[DFT (r2SCAN)] FeRh₄VZn₂ (space group P4/mmm): nearest-neighbour Rh–Zn distance = 2.58 angstrom, nearest-neighbour V–Rh distance = 2.58 angstrom, nearest-neighbour Fe–Rh distance = 2.59 angstrom
[DFT (r2SCAN)] TaNbPd (space group P4/nmm): B0 = 201 GPa
[DFT (r2SCAN)] As₃GeIr₄La₂ (space group P4̄m2): main component Vzz of the EFG tensor at La = -2.75 ×10²¹ V/m², EFG asymmetry parameter η at the La site = 0.31, absolute value of the nuclear quadrupole coupling constant of lanthanum = 13.7 MHz, highest nuclear quadrupole resonance frequency of lanthanum = 2.91 MHz, main component Vzz of the EFG tensor at Ge = -6.99 ×10²¹ V/m², EFG asymmetry parameter η at the Ge site = 0.00
[r2SCAN+rVV10] GaInS₃ (space group Cmc2₁): elastic stiffness constant C11 = 118 GPa, elastic stiffness constant C12 = 21.2 GPa, elastic stiffness constant C13 = 31.6 GPa, elastic stiffness constant C22 = 40.6 GPa, elastic stiffness constant C23 = 12.2 GPa, elastic stiffness constant C33 = 128 GPa
[DFT (r2SCAN)] Cu₂Ga₂La₂Y (space group R3̄m): main component Vzz of the EFG tensor at La = 7.26 ×10²¹ V/m², EFG asymmetry parameter η at the La site = 0.00, absolute value of the nuclear quadrupole coupling constant of lanthanum = 36.2 MHz, highest nuclear quadrupole resonance frequency of lanthanum = 7.75 MHz, main component Vzz of the EFG tensor at Y = 0.21 ×10²¹ V/m², EFG asymmetry parameter η at the Y site = 0.00
[r2SCAN+rVV10] C₁₀H₁₈O₃ (space group P1̄): distance to the convex hull = 88 meV atom⁻¹, atomization energy per atom = 4.46 eV atom⁻¹, ρ = 1.30 g/cc
[r2SCAN+rVV10] La₆S₃Se₂Te (space group C2/m) (remark: metallic, and in good metals electrons carry most of the heat): Pugh's ratio B/G = 2.00, longitudinal elastic wave velocity (vl) = 4.58 km/s, S-wave velocity VS = 2.51 km/s, average sound velocity = 2.79 km/s, TD = 275 K, minimum phonon thermal conductivity = 0.58 W/(m K)
[DFT (r2SCAN)] MgPdSc₄Zn₂ (space group R3̄m): 3d-projected electron count per Sc site in the occupied bands = 2.0, occupied Sc 3d band center relative to the Fermi level = -1.56 eV, 4d-projected electron count per Pd site in the occupied bands = 9.3, occupied Pd 4d band center relative to the Fermi level = -3.72 eV, 3d-projected electron count per Zn site in the occupied bands = 9.9, occupied Zn 3d band center relative to the Fermi level = -7.15 eV